Within HSE06, Li3MnPS (P4/nmm, no. 129) is found to have a computed minimum direct band gap of 2.22 eV. Within HSE06, NaSrCrH6 (F-43m, no. 216) is found to have a computed minimum direct band gap of 5.02 eV. NbSe2Cl2 (P-1, no. 2) was studied in HSE06, where its computed minimum direct band gap equals 1.92 eV. Within HSEsol, BaB2Se6 (Cmce, no. 64) is found to have a computed minimum direct band gap of 2.62 eV, a volumetric mass density of 4.75 g/cm3 and an E_compound − E_competing phases of 5 meV/atom. Li2CeAs2 (P-3m1, no. 164) was studied in HSE06, where its computed minimum direct band gap equals 1.61 eV. Sr3BiI3 (Pm-3m, no. 221) was studied in r²SCAN, where its computed minimum direct band gap equals 1.59 eV. Be2PdS3 (P-4m2, no. 115) was studied in HSEsol, where its computed minimum direct band gap equals 2.70 eV and its E_compound − E_competing phases equals 9 meV/atom. Within HSE06, CaMg2CdS4 (Pmn2_1, no. 31) is found to have a computed minimum direct band gap of 3.86 eV, a volumetric mass density of 2.70 g/cm3 and an E_compound − E_competing phases of 82 meV/atom. Within HSE06, NaLi5F6 (C2/m) is found to have a computed minimum direct band gap of 10.59 eV and a volumetric mass density of 2.68 g/cm3. Within HSE06, Na2ICl3 (P6_3/mmc, no. 194) is found to have a computed minimum direct band gap of 2.38 eV. Within r²SCAN, BaZnH4 (F-43m) is found to have a computed minimum direct band gap of 3.01 eV. Within HSE06, Li7N2Cl (R-3m) is found to have a computed minimum direct band gap of 2.58 eV. Within HSE06, CaAlSiN3 (Pc, no. 7) is found to have a computed minimum direct band gap of 4.96 eV. Experimentally, CaAlSiN3 (Cmc21) has an optical gap of 5.3 eV (powder, absorption edge, approximate, diffuse reflection). Within PBE, FeHf2Ta3O13 (Cm, no. 8) is found to have a computed minimum direct band gap of 1.37 eV. BaAu2Se2 (Pnma, no. 62) was studied in r2SCAN+rVV10, where its computed minimum direct band gap equals 1.59 eV. Li3Mg5PbSb3 (R3m, no. 160) was studied in HSE06, where its computed minimum direct band gap equals 1.32 eV.